formula	space group	system	functional	total energy with respect to the R3 configuration with 54% unlike-atom pairs [meV atom⁻¹]
Sc2InGaO6	R3	R3 order with 23% unlike pairs	DFT (PBE)	-1.318